{"compound": "HfZrTi2Sb2", "space_group": "I4mm", "method": "r²SCAN", "incompressibility [GPa]": 120}